DFT results

* In$_4$Ga$_2$P$_3$As$_3$ in P3m1, trigonal, at 3 GPa: HSE06 hybrid DFT volume change -4.005 %